DFT results

1. substitutional Al on the Hf site paired with one oxygen vacancy at the head-to-tail 90° (011) domain wall in Pca2₁ HfO$_2$, a twin that exchanges b and c, by the operation (a,c,b), charge +1, defect at (0.5, 0, 0.5) and (0.25, -0.25, 0.75) of the non-polar parent's cell, 3-fold O site, one defect per 74 Å² of wall: r2SCAN on r2SCAN+rVV10 geometries (remark: not checked against measurements; the periodic cell distorts the wall's potential step; uncorrected for its images' field, which can attract the wall) size of its energy difference between the two domains 0.930 eV
2. La in place of Hf paired with a vacancy of O at the 180° domain wall on (100) in polar orthorhombic (Pca21) HfO2, with the tetragonal pattern reversed and the polar layers in register, charge +1, defect at (0, 0, 0) and (-0.25, -0.25, 0.25) of the non-polar parent's cell, 3-fold O site, one defect per 51 Å² of wall: PBEsol on r2SCAN+rVV10 geometries (remark: not checked against measurements; uncorrected for its images' field, which can attract the wall) size of its energy difference between the two domains 0.001 eV